Simulation summary

| Formula | Symmetry | System | Method | Remark | Result |
|---|---|---|---|---|---|
| KAg3Se2 | C2/m | - | r²SCAN+rVV10 | doubtful: it includes the strain energy of another functional's geometry | E_form -0.49 eV per atom |
| Sc3GaB5Al3N12 | P31m | - | hybrid DFT (HSE06) | - | calculated VBM–CBM gap 3.44 eV |
| VSiC2 | R3m | - | DFT (PBE) | - | average DOS within approximately ±0.4 eV of the Fermi level 0.487 states/eV per atom |
| Mo3W3CoIr | R3 | - | DFT (PBE) | - | crystallographic density Dx 14.84 g/cc; average distance from each atom to its closest neighbor 2.531 angstrom; cell parameter a 7.015 angstrom; unit-cell parameter c 8.588 angstrom; mean nearest-neighbour (NN) distance of molybdenum for a coordination number of 14 2.883 angstrom; mean nearest-neighbour (NN) distance of tungsten for a coordination number of 14 2.882 angstrom |
| BaSrCuO3 | C2/m | (100) surface plane, 13.0 Å thick film | DFT (PBE) | - | average distance from each atom to its closest neighbor 2.192 angstrom; extent of the slab's atomic coordinates along the surface normal 10.52 angstrom; minimum distance between any two atoms 1.935 angstrom |
| GeC7 | P-43m | neutral C-site vacancy (V_C) (next to 4 C), 32-atom supercell, Ge-rich conditions | DFT (LDA) | doubtful | formation energy 3.38 eV |
| ordered AlP0.6As0.4 | I-4m2 | neutral As-site vacancy (V_As), 50-atom supercell | DFT (r2SCAN) | - | calculated widest band gap in the vicinity of the Fermi level 0.687 eV; calculated energy of the lowest unoccupied state relative to the highest occupied state 0.619 eV |
| CuSnO2 | P4mm | - | PBE+D3 | - | average volume per atom 15.8 Å³ per atom |